{"formula": "wurtzite CdSe", "sg": "P6_3mc", "case": "barium substituting for cadmium (Ba_Cd)", "xc": "r²SCAN+rVV10", "Q_Bader(Ba), q = 0 [e]": 1.44}
{"formula": "ferroelectric LiTaO3", "sg": "R3c", "case": "Ba on Li's site", "xc": "r2SCAN", "Q_Bader(Ba), q = +1 [e]": 1.50}
{"formula": "As2Se3", "sg": "C2/m", "case": "barium substituting for arsenic (Ba_As), on the 4i site with 6 Se neighbours at a mean 2.68 Å", "xc": "r²SCAN+rVV10", "Q_Bader(Ba), q = +1 [e]": 1.43, "Q_Bader(Ba), q = -1 [e]": 1.38}